{"formula": "Sc2CuSn", "sg": "P4/mmm, #123", "xc": "DFT-LDA", "remark": "doubtful: it includes the strain energy of another functional's geometry", "formation energy [eV/atom]": -0.46}
{"formula": "IrPS", "sg": "P213", "case": "+3.6% uniaxial strain along [001]", "xc": "SevenNet-0 (machine-learned potential)", "lowest optical phonon at the zone centre (negative if imaginary) [cm⁻¹]": 72.84}
{"formula": "Mg2HfO4", "sg": "Pbam, #55", "xc": "PET-MAD-S 1.6 (machine-learned potential)", "volume [Å³/atom]": 11.3}
{"formula": "Cs2TlInBr4", "sg": "P2/m, #10", "xc": "PET-OMat-S (machine-learned potential)", "formation energy [eV/atom]": -1.40}
{"formula": "CdZn2S3", "sg": "Cmc21, #36", "xc": "HSE06 hybrid DFT", "calculated smallest direct gap [eV]": 2.832}
{"formula": "InAl2Te3", "sg": "C2/m, #12", "xc": "r2SCAN+D3(BJ)", "remark": "without LO-TO splitting", "highest zone-center phonon frequency [cm-1]": 423}
{"formula": "VPd3", "sg": "R-3m, #166", "xc": "PBEsol+DMFT", "largest lasting moment of a d shell in the paramagnet [μB]": 1.716, "largest instantaneous moment of a d shell [μB]": 2.438, "mass enhancement of the quasiparticles": 2.567}
{"formula": "ordered Cd0.4Zn0.6O", "sg": "Imm2, #44", "xc": "r2SCAN meta-GGA", "formation energy [eV/atom]": -1.43}